Calculated properties

the transition state of the gas-phase ligand exchange RhCl(CO)2 + GeH4 → RhH(CO)2 + GeH3Cl, singlet path, step 2 of 2 / ωB97X-D3(BJ) / r(Ge–Cl) for the bond made in the reaction 2.33 Å / Ge-Cl Mayer bond order (bond formed by the reaction) 0.64